First-principles data

Task: estimate the r2SCAN result for an O vacancy with added H near the interface of amorphous ZrO2 on amorphous Al2O3 (5.2 Å into the amorphous Al2O3 from interface 1) (remark: one site in one model; the passivant doesn't stay bonded at the defect; its depth differs with its charge; this method missed its lab check).
Answer: O-H bond length (charge state +3) 1.039 Å, harmonic O-H stretch wavenumber (charge state +3) 2349 cm-1, anharmonic O-H stretch wavenumber (charge state +3) 1704 cm-1, harmonic O-D stretch wavenumber (charge state +3) 1710 cm-1 and anharmonic O-D stretch wavenumber (charge state +3) 1357 cm-1

Q: What does r2SCAN give for a complex of one oxygen vacancy and 2 hydrogen atoms near the interface of HfO$_{2}$ on Si(001) (1.1 Å into the amorphous HfO2 from interface 1, the upper (001) face of Si against HfO2) (remark: one site in one model; this method missed its lab check)?
A: The O-H bond length (charge state +2) is 0.970 Å, the harmonic O-H stretch wavenumber (charge state +2) is 3633 cm-1, the anharmonic O-H stretch wavenumber (charge state +2) is 3409 cm-1, the harmonic O-D stretch wavenumber (charge state +2) is 2645 cm-1 and the anharmonic O-D stretch wavenumber (charge state +2) is 2527 cm-1.

Task: estimate the r2SCAN result for an O vacancy with added H and OH near the interface of SiO2 on Si(001) (model 3) (5.6 Å into the amorphous SiO2 from interface 1) (remark: one site in one model; this method missed its lab check).
Answer: O-H bond length (charge state 0) 0.962 Å, harmonic O-H stretch wavenumber (charge state 0) 3801 cm-1, anharmonic O-H stretch wavenumber (charge state 0) 3622 cm-1, harmonic O-D stretch wavenumber (charge state 0) 2767 cm-1 and anharmonic O-D stretch wavenumber (charge state 0) 2672 cm-1